1. LaPdBi2 in P4/nmm, (101) surface, 8.4 Å film: BLYP work function φ 3.6 eV
2. AgCrTiS4 in I212121, neutral Ag-on-Cr antisite, 28-atom cell: HSE06 (remark: doubtful: the moment doesn't fit the electron count, so bands are partly filled on this k-mesh) calculated energy separation between the highest filled and lowest empty states 0.000 eV, net spin magnetization integrated over the cell 8 μ_B, max. atomic spin moment ms 2.909 μ_B
3. tetragonal AgGa3As2Se2 in P-4m2, no. 115, calcium atom occupying a silver lattice site, substituted fraction x = 1/4: HSE06 calculated widest band gap in the vicinity of the Fermi level 0.870 eV, calculated energy separation between the highest filled and lowest empty states 0.000 eV
4. rhombohedral Hf3Zr2Nb2N7 in R3m, no. 160, bismuth atom occupying a niobium lattice site (site 2 of 2), 25% Bi doping: SG4 density of states N(E) averaged over approximately EF ± 0.4 eV 0.331 states/eV per atom
5. tetragonal Sr5Bi2O2 in P4/mmm, no. 123, sulfur atom occupying an oxygen lattice site, substituted fraction x = 1/8: HSE06 calculated widest band gap in the vicinity of the Fermi level 1.309 eV, calculated energy separation between the highest filled and lowest empty states 1.309 eV
6. monoclinic Ta12SbAs17P6 in Cm, no. 8: HSE06 density of states N(E) averaged over approximately EF ± 0.4 eV 0.089 states/eV per atom
7. tetragonal Tl2PtCl4Br2(101) surface in I4/mmm, no. 139, film thickness 17.1 Å: PBEsol E_vac − E_CBM 5.3 eV
8. tetragonal Fe5Pt4Pd in P4/mmm, no. 123: r2SCAN a-axis length 2.731 Å, length of lattice vector c 18.59 Å, calculated density 13.96 g/cm3, mean nearest-neighbour (NN) spacing 2.679 Å, separation of the closest pair of atoms 2.674 Å
9. Hf2ZrNbN4 in P-6m2, (11-20) surface, 7.7 Å film: PBEsol surface formation energy 2.7 J m-2
10. tetragonal LuAg4(100) surface in I4/m, no. 87, film thickness 9.9 Å: PET-OMat-S (machine-learned potential) surface formation energy 1.1 J m-2
11. tetragonal Mg2MnAu9 in P4/mmm, no. 123, neutral magnesium-site vacancy, cell size N_atoms = 24: PBEsol+DMFT maximum dynamically screened moment of a d shell in the paramagnetic state 3.987 μ_B, largest instantaneous d-shell magnetic moment 4.055 μ_B
12. AgZnGaSe3 in Cm, neutral Ga-on-Ag antisite, 36-atom cell: r2SCANh calculated widest band gap in the vicinity of the Fermi level 1.472 eV, calculated energy separation between the highest filled and lowest empty states 1.472 eV
13. CrRh2, (010)-cut slab, approximately 14 Å in thickness, {10-10}-oriented with respect to the parent hexagonal axes: vdW-DF3-opt2 work function φ 5.3 eV
14. monoclinic ordered In0.2Ga0.8As0.2Sb0.8 in Cm, no. 8: LDA (remark: doubtful: the k-points may have missed a band edge, or a crossing of bands) calculated energy separation between the highest filled and lowest empty states 0.107 eV
15. V2Pt3Se5Te5 in P1: HSE06+D3(BJ) density of states N(E) averaged over approximately EF ± 0.4 eV 0.230 states/eV per atom, spin polarization around the Fermi energy 39.04 %, max. atomic spin moment ms 1.515 μ_B
16. tetragonal U2Sb2BiAs in P-4m2, no. 115: PBEsol volume per atom 25 Å³ per atom
17. Cs2InCrBr6 in Fm-3m, neutral Br vacancy, 30-atom cell: HSE06 (remark: not the ground state) average displacement of first-nearest-neighbor atoms away from the defect site 0.073 Å, maximum atomic displacement in the host lattice 0.389 Å
18. 1T-NbTe2 in P-3m1, no. 164: r2SCAN+D3(BJ) enthalpy of formation -0.5 eV per atom
19. CuC4N2H4Cl2, neutral carbon on the nitrogen site in a sheet, cell size N_atoms = 26: PBEsol VBM depth below vacuum 5.4 eV
20. monoclinic MgSnSi2O6 in C2/c, no. 15: MS-B86bl (remark: doubtful: it includes the strain energy of another functional's geometry) enthalpy of formation -2.3 eV per atom
21. tetragonal Zr2TiNbN4(110) surface in P4mm, no. 99, film thickness 11.1 Å: vdW-DF3-opt2 density of states N(E) averaged over approximately EF ± 0.2 eV 0.387 states/eV per atom
22. monoclinic HfCr3 in C2/m, no. 12, titanium atom occupying a hafnium lattice site (16-fold site), substituted fraction x = 1/9: r2SCAN substitution energy E_sub 0.0 eV
23. rhombohedral LaH2Cl in R-3m, no. 166, atomically thin sheet, 2L: r2SCAN+D3(BJ) VBM depth below vacuum 6.5 eV
24. trigonal TiTa6Nb2(11-20) surface in P-3m1, no. 164, film thickness 9.2 Å: mBEEF (remark: doubtful: it includes the strain energy of another functional's geometry) surface formation energy 2.3 J m-2
25. rhombohedral ordered Sn0.25Ge0.75S1.5Se0.25Te0.25 in R3m, no. 160: PET-OMat-S (machine-learned potential) volume per atom 23 Å³ per atom
26. tetragonal Ni5SiSe2 in I4/mmm, no. 139: r2SCAN-L density of states N(E) averaged over approximately EF ± 0.4 eV 0.579 states/eV per atom
27. SnSSe in F-43m, (110) surface, 9.4 Å film: PBEsol surface formation energy 0.5 J m-2
28. triclinic CaMg2Cu2 in P-1, no. 2: MACE-MPA-0 (machine-learned potential) volume per atom 22 Å³ per atom
29. tetragonal In2TeS4 in I4/m, no. 87: PET-OMat-S (machine-learned potential) (remark: without LO-TO splitting) top zone-centre optical mode 333 cm⁻¹
30. geikielite (MgTiO3) in R-3, Sn substituting for Ti, 1 in 8: PBEsol substitution energy E_sub 4.7 eV
31. Na3Ba3As2Bi in P-62m, (10-10) surface, 21.2 Å film: optPBE-vdW VBM depth below vacuum 2.5 eV
32. cubic HfZrMoRh in F-43m, no. 216, iron atom occupying a rhodium lattice site, substituted fraction x = 1/8: PBEsol density of states N(E) averaged over approximately EF ± 0.4 eV 0.868 states/eV per atom, spin polarization around the Fermi energy -6.83 %, net spin magnetization integrated over the cell 1.253 μ_B, max. atomic spin moment ms 0.761 μ_B